Simulation summary

Crystal, Space group, System, Theory, Remark, Result
TiSi2, No. 70, "isolated 0.62 nm thick (010) slab, ordered hydrogen adatoms on the upper surface at 4.9 per nm², 9 atomic planes, both surfaces ending in silicon and cut 0.72 Å above the nearest underlying titanium plane, axes a, b, c in order of increasing length", RPBE on rescaled r²SCAN geometries, -, Fermi-level DOS normalized per conductor atom 0.402 states/(eV atom)
"diffusion of H along the Ir(111)–α-Al2O3(0001) coincidence boundary, Al2O3 being Al-terminated", -, "near-coincidence 3:1 cell, rotated through 30°, Al2O3 layer under -1.1% and -1.1% in-plane strain", RPBE, the same calculation in r2SCAN missed its lab check; an idealized interface; the cell's two interfaces act on each other across the thin layer, ΔE_sub of H relative to the most stable H state there 0.80 eV; excess energy of H on an interstitial site over the most favorable H configuration there 0.00 eV
ZrHfO4, No. 7, "(W_Hf–F_O) defect complex, polar orthorhombic phase, Hf and Zr in alternate (001) planes, charge +1, spin 1, on the O site with 2 Hf and 1 Zr at a mean 2.11 Å, about C1 symmetry, nucleus: O with 1 W at 2.07 Å, 2 Zr at 2.14 to 2.26 Å and 1 Hf at 2.24 Å, 2.07 Å from the atom with the most spin", r²SCAN on HSE06 geometries, in a test radical the isotropic part was over 25% off the all-electron value, "a_iso(¹⁷O) -3.28 MHz; axial component of the ¹⁷O hyperfine tensor, (A∥ − A_iso)/2 2.56 MHz"
a shorted capacitor of polar (Pca21) Hf0.5Zr0.5O2 (111) between Ru(0001) electrodes, -, "6 cation planes thick, ordered alloy, hcp Ru strained to fit the film, abrupt single-domain model, polarization counted from cubic fluorite, with Mo in place of all the outermost cations and 1 O added for each outermost cation at its top interface, polarized away from the top interface", RPBE on r²SCAN+rVV10 geometries, the same calculation in HSE06 missed its lab check, electron barrier height for polarization directed away from the interface 2.27 eV; Schottky barrier for electrons ΦBn (P toward the contact) 1.89 eV; p-type SBH (polarization away from the interface) 1.88 eV; hole barrier height for polarization directed toward the interface 2.26 eV